Calculated properties

Task: estimate the PBEsol result for Li<sub>3</sub>Ga<sub>2</sub>AlS<sub>6</sub> (space group C2/m) (remark: doubtful).
Answer: CBM effective mass 0.49 mₑ

Task: estimate the PBEsol result for ordered Pb<sub>2</sub>SnSe<sub>0.5</sub>S<sub>0.5</sub>Te<sub>2</sub> (space group Cm) (remark: doubtful: the gap is so narrow that the bands may be inverted).
Answer: CBM effective mass 0.13 mₑ

Task: estimate the LDA result for a two-dimensional structure of Zr<sub>2</sub>SnPtS<sub>8</sub> (space group C2/m) (1-layer) (remark: doubtful).
Answer: CBM effective mass 0.41 mₑ

Task: estimate the GLLB-SC result for a two-dimensional structure of BN (space group P-6m2) (2L) (remark: doubtful).
Answer: CBM effective mass 0.55 mₑ